DFT results

At the hybrid DFT (HSE06) level, BiLiRb2 (Cmcm) (ε_biax = +2% in the (001) plane) shows a calculated minimum vertical band gap of 0.906 eV, an E(ε) − E(0) of 2.282 meV per atom and an average in-plane stress (σxx + σyy)/2 (tensile > 0) of 0.424 GPa. According to GW (G0W0@HSE06), Ga2Al2PAs3 (Amm2) has a calculated minimum vertical band gap of 2.182 eV. According to Hartree-Fock, BSi2As (I-42d) has a calculated minimum vertical band gap of 6.081 eV. According to B1WC, InAl3Sb2As2 (Cm) has a calculated minimum vertical band gap of 0.699 eV. According to hybrid DFT (HSE06), SnGe3Se3Te (Pm) (ε_biax = -0.8% in the (001) plane) has a calculated minimum vertical band gap of 1.079 eV. According to DFT (r2SCAN), Al3Ga3P4Sb2 (Pmm2) has a calculated minimum vertical band gap of 1.077 eV. At the DFT (r2SCAN) level, GaPtNb (F-43m) (ε_[001] = -1%, uniaxial) shows a calculated minimum vertical band gap of 0.683 eV. At the mTASK level, Rb2Ca2SbBi (P4mm) (-3% uniaxial strain along [100]) shows a calculated minimum vertical band gap of 3.352 eV. According to CAM-B3LYP, Zn2Cd2SSe3 (Amm2) has a calculated minimum vertical band gap of 4.316 eV, a polycrystalline shear modulus in the Voigt-Reuss-Hill approximation of 25.40 GPa, an E_VRH of 66.86 GPa, a Poisson's ratio (Voigt–Reuss–Hill average) of 0.316, a longitudinal sound velocity vl (polycrystalline) of 4.280 km s⁻¹ and an aggregate shear-wave velocity VS of 2.219 km s⁻¹. At the HISS level, Sc2ZnGeN4 (I-4) (+1.6% biaxial strain in the (110) plane) shows a calculated minimum vertical band gap of 4.607 eV. At the r²SCAN+D3(BJ)-ATM+SOC level, GaAlAg2SSe3 (P1) shows a calculated minimum vertical band gap of 1.560 eV. According to M06-SX, Cs2AsCl5 (I4mm) (same cell size and shape as Fr2AsCl5) has a calculated minimum vertical band gap of 4.706 eV.